Within r2SCAN, an antimony atom occupying a germanium lattice site (8-fold site) in hafnium digermanide (C2/c) (1 in 20) is found to have a lattice constant a of 3.821 Å, a lattice parameter b of 15.04 Å, a c-axis lattice parameter of 3.776 Å, an average distance from the dopant site to its 8 nearest neighbors of 2.860 Å and a change in average atomic volume of 1.648 %. A fluorine atom occupying a nitrogen lattice site (site 1 of 3) in CHf6N6V (I4/mmm) (16.7% F) was studied in r2SCAN, where its lattice constant a equals 3.128 Å, its c-axis lattice parameter equals 34.67 Å, its average distance from the dopant site to its 6 nearest neighbors equals 2.678 Å and its change in average atomic volume equals 6.760 %. Within r2SCAN, a manganese atom occupying a titanium lattice site in CaO4Ti2 (Cmcm) (1 in 12) is found to have a lattice constant a of 3.078 Å, a lattice parameter b of 9.764 Å, a c-axis lattice parameter of 10.05 Å, an average distance from the dopant site to its 6 nearest neighbors of 2.155 Å and a change in average atomic volume of 1.049 %. Within PBEsol, a (001) film of Ta4NbC5 (about 9 Å thick) is found to have a lattice constant a of 7.022 Å, a nearest-neighbor distance averaged over all atoms of 2.124 Å and an out-of-plane distance between the outermost atoms of 6.792 Å. A lithium atom occupying a nickel lattice site in HfNi2Si2 (I4/mmm) (1 in 10) was studied in r2SCAN, where its lattice constant a equals 3.712 Å, its c-axis lattice parameter equals 9.725 Å, its average distance from the dopant site to its 4 nearest neighbors equals 2.301 Å and its change in average atomic volume equals 0.425 %. Within r2SCAN, IrTiZn2 (P21/m) is found to have a lattice constant a of 5.337 Å, a lattice parameter b of 4.260 Å, a c-axis lattice parameter of 5.435 Å, a crystallographic density D_x of 10.70 g/cc, a nearest-neighbor distance averaged over all atoms of 2.543 Å and a β (conventional cell) of 111.3 °. Within r2SCAN, N2Zr3 (R-3c) is found to have a lattice constant a of 5.649 Å, a c-axis lattice parameter of 15.71 Å, a crystallographic density D_x of 6.922 g/cc, a nearest-neighbor distance averaged over all atoms of 2.267 Å and a minimum nearest-neighbour distance of 2.267 Å. Within r2SCAN, ordered Ag2Al0.5Ga0.5 (Pmc21) is found to have a lattice constant a of 3.013 Å, a lattice parameter b of 9.508 Å, a c-axis lattice parameter of 6.990 Å, a crystallographic density D_x of 8.761 g/cc, a nearest-neighbor distance averaged over all atoms of 2.719 Å and an average distance from Ag to its 12 nearest neighbors of 2.901 Å. Within r2SCAN, Ni9SbZn2 (P4/mmm) is found to have a lattice constant a of 3.613 Å and a c-axis lattice parameter of 10.61 Å. CFSr (C2/m) was studied in HSE06, where its lattice constant a equals 7.213 Å, its lattice parameter b equals 4.106 Å, its c-axis lattice parameter equals 7.241 Å, its crystallographic density D_x equals 3.691 g/cc, its nearest-neighbor distance averaged over all atoms equals 2.081 Å and its β (conventional cell) equals 95.38 °. O substituting for S in Sc2SbS (R-3m) (1 in 7) was studied in r2SCAN, where its lattice constant a equals 3.844 Å, its c-axis lattice parameter equals 19.43 Å, its average distance from the dopant site to its 6 nearest neighbors equals 2.432 Å and its change in average atomic volume equals -2.665 %. Within r2SCAN, a scandium atom occupying a calcium lattice site in AlCa4Sn3 (C2/c) (1 in 16) is found to have a lattice constant a of 13.51 Å, a lattice parameter b of 12.12 Å, a c-axis lattice parameter of 5.938 Å, an average distance from the dopant site to its 15 nearest neighbors of 3.540 Å and a change in average atomic volume of -1.370 %. Al substituting for In (site 2 of 2) in γ-InSe (R3m) (7.14% Al) was studied in HSE06+D3, where its lattice constant a equals 4.006 Å, its c-axis lattice parameter equals 25.70 Å, its average distance from the dopant site to its 4 nearest neighbors equals 2.496 Å and its change in average atomic volume equals -1.024 %. Within r2SCAN, a chlorine atom occupying a selenium lattice site (4-fold site) in BaCuScSe3 (Cmcm) (1 in 18) is found to have a lattice constant a of 4.064 Å, a lattice parameter b of 13.97 Å, a c-axis lattice parameter of 10.22 Å, an average distance from the dopant site to its 4 nearest neighbors of 2.831 Å and a change in average atomic volume of 0.161 %. Within r2SCAN, Ga substituting for Zn in ZnSn2 (I4/mcm) (1 in 8) is found to have a lattice constant a of 7.459 Å, a c-axis lattice parameter of 5.041 Å, an average distance from the dopant site to its 2 nearest neighbors of 2.511 Å and a change in average atomic volume of 0.906 %. Within HSE06, a lead atom occupying a barium lattice site (9-fold site) in Ba4Hf3O10 (I4/mmm) (1 in 8) is found to have a lattice constant a of 4.153 Å, a c-axis lattice parameter of 29.95 Å and a change in average atomic volume of -0.458 %. Within r2SCAN, ordered Sc0.5Al0.5N (P4mm) is found to have a lattice constant a of 3.067 Å and a c-axis lattice parameter of 12.73 Å. Al substituting for S in InS (Pnnm) (1 in 16) was studied in r2SCAN, where its lattice constant a equals 3.956 Å, its lattice parameter b equals 11.61 Å, its c-axis lattice parameter equals 3.954 Å, its average distance from the dopant site to its 3 nearest neighbors equals 2.709 Å and its change in average atomic volume equals -8.581 %. A ruthenium atom occupying a tantalum lattice site in tantalum disulphide (R-3m) (1 in 8) was studied in rVV10, where its lattice constant a equals 3.401 Å, its c-axis lattice parameter equals 36.04 Å, its average distance from the dopant site to its 6 nearest neighbors equals 2.458 Å and its change in average atomic volume equals -0.695 %. A mercury atom occupying an indium lattice site (site 1 of 3) in GaIn6Sb7 (C2/m) (1 in 18) was studied in r2SCAN, where its lattice constant a equals 13.99 Å, its lattice parameter b equals 4.259 Å, its c-axis lattice parameter equals 12.99 Å, its average distance from the dopant site to its 6 nearest neighbors equals 3.080 Å and its change in average atomic volume equals -0.039 %. Within r2SCAN, a niobium atom occupying a tantalum lattice site in Ba3LiO9Ta2 (P-3m1) (1 in 6) is found to have a lattice constant a of 5.809 Å, a c-axis lattice parameter of 7.195 Å, an average distance from the dopant site to its 6 nearest neighbors of 2.010 Å and a change in average atomic volume of 0.054 %. TiSnSSe3 (Pm) was studied in r2SCAN+D3(BJ), where its lattice constant a equals 6.024 Å, its lattice parameter b equals 3.637 Å, its c-axis lattice parameter equals 6.483 Å, its crystallographic density D_x equals 5.093 g/cc, its nearest-neighbor distance averaged over all atoms equals 2.551 Å and its β (conventional cell) equals 91.08 °. Within HSE06, a selenium atom occupying a sulfur lattice site in AgRb2S4Ta (P-1) (1 in 16) is found to have a lattice constant a of 6.013 Å, a lattice parameter b of 7.591 Å, a c-axis lattice parameter of 12.37 Å, an average distance from the dopant site to its 2 nearest neighbors of 2.540 Å and a change in average atomic volume of 0.634 %. Within PBEsol, D03-ordered triiron aluminide is found to have a lattice constant a of 5.658 Å. Experimentally, Fe3Al (Fm-3m) has a = 5.792 Å (BiF3 type (D03)).